At the WC level, a neutral I vacancy (2-fold site) in Zr6CI12 (R-3) (38-atom cell) shows a net magnetic moment of the simulation cell (spin only) of 1 μ_B and a largest on-site spin moment of 0.473 μ_B.

According to optPBE-vdW, a neutral Mg interstitial in MgV2O6 (C2/m) (27-atom cell) has a net magnetic moment of the simulation cell (spin only) of 1.998 μ_B and a largest on-site spin moment of 0.799 μ_B.

According to r²SCAN+rVV10, substitutional nickel on the gallium site (Ni_{Ga}) in Ga2SiO5 (Cmcm) (25% Ni) has a net magnetic moment of the simulation cell (spin only) of 1 μ_B and a largest on-site spin moment of 0.850 μ_B.

At the PBEsol+U level, substitutional cobalt on the tin site (Co_{Sn}) in rock-salt SnSe (Fm-3m) (12.5% Co) (remark: doubtful: the moment doesn't fit the electron count, so bands are partly filled on this k-mesh) shows a net magnetic moment of the simulation cell (spin only) of 2.326 μ_B and a largest on-site spin moment of 1.973 μ_B.